Au5PdSn6 (space group P-3m1); PBEsol; ρ: 11.36 g/cm³; mean nearest-neighbour distance: 2.792 Å; a: 4.269 Å; length of lattice vector c: 16.71 Å; mean distance between the palladium site and the 8 closest atoms: 2.759 Å